{"compound": "amorphous Si3N4 with 4.3 NH2 and 4.3 NH per nm²", "system": "reaction Mo(CO)6 → MoC6O6(NH2)* (in which the surface's Si-N bond parts, with what it took from the surface in brackets) at a full inhibitor layer of acetic acid (bound by AcOH + NH2* → C2H3O2* + NH3; 4.3 per nm²), 1.16 nm² cell", "method": "r²SCAN+rVV10", "remark": "one patch of a glass that a learned potential made; the slab has a lower form", "reacting O-Si distance at the transition state [angstrom]": 2.14, "reacting C-N distance at the transition state [angstrom]": 1.49, "reacting Si-N distance at the transition state [angstrom]": 1.95}